Calculated properties

formula, space group, theory, electronic density of states near the Fermi level (within about 0.4 eV) [states/eV per atom]
Nb20LiGa15, Amm2, HSE06, 0.384